First-principles data

Within r2SCAN+rVV10, trigonal RhNi3Se8 [P-3m1] is found to have a formation enthalpy of -0.38 eV/atom. monoclinic Sn7Si5 [Cm] was studied in PBEsol, where its formation enthalpy equals 0.20 eV/atom. orthorhombic Ta6WMo5 [Immm] was studied in HSE06 (remark: doubtful: it includes the strain energy of another functional's geometry), where its formation enthalpy equals -0.19 eV/atom. Within r2SCAN+D3(BJ), trigonal ordered GaTe0.5Se0.5 [P3m1] is found to have a formation enthalpy of -0.52 eV/atom.